Simulation summary

We ran PBE+D3(BJ) on Al substituting for Cu in CuBr2 (space group C2/m) (under -0.8% of biaxial strain in the (001) plane, 25% Al) (remark: doubtful: the average over energy may be far from the value at the Fermi level itself, and can even change the other way) and found that its density of states within about 0.4 eV of the Fermi level is 0.523 states/eV per atom.
We ran PBEsol on neutral V_Ni (next to 2 Co and 10 Ni) in CoNi₃ (space group No. 65) (cell size N_atoms = 32) and found that its density of states within about 0.4 eV of the Fermi level is 1.343 states/eV per atom, its spin polarisation near the Fermi level is -69.03 %, its net spin moment of the cell is 28.13 μB and its largest spin moment on one atom is 1.725 μB.
When ordered Mg₀.₅Zn₀.₅ (space group No. 38) is calculated with PBEsol, the density of states within about 0.4 eV of the Fermi level is 0.294 states/eV per atom, the Drude plasma energy (mean over directions) is 7.231 eV and the resistivity times mean free path, ρλ (mean over directions) is 11.09 10⁻¹⁶ Ω m².
When Hf substituting for Ta in TiTaAl6 (space group P4/mmm) (1 in 4) is calculated with PBEsol, the density of states within about 0.4 eV of the Fermi level is 0.335 states/eV per atom.